Computed values

| Compound | Space group | Case | Theory | Remark | Result |
|---|---|---|---|---|---|
| indium gallium zinc oxide (InGaZnO₄) | P2/m | missing In atom, Ga and Zn ordered in rows, charge -2, spin 1/2, on the In site with 6 O at a mean 2.19 Å, about Cs symmetry, nucleus: In with 6 O at 2.09 to 2.26 Å, 2.23 Å from the atom with the most spin, mean of 2 alike | HSE06 hybrid DFT | the isotropic part lacks core polarization | principal ¹¹⁵In hyperfine value (smallest in size) -73.7 MHz; principal ¹¹⁵In hyperfine value (middle in size) -74.8 MHz; principal ¹¹⁵In hyperfine value (largest in size) -80.6 MHz |
| α-quartz SiO2 | P3221 | C on O's site next to Ge on Si's site, charge -1, spin 1/2, about C1 symmetry, nucleus: O with 1 Si at 1.59 Å and 1 Ge at 1.78 Å, 3.01 Å from the atom with the most spin | PBEsol on HSE06 geometries | - | isotropic ¹⁷O hyperfine coupling a -15.1 MHz; axial ¹⁷O hyperfine coupling b (A∥ = a + 2b) -3.61 MHz; quadrupole coupling eQVzz/h of ¹⁷O -5.50 MHz; net spin on the atom (in its Voronoi cell) 0.024 electrons |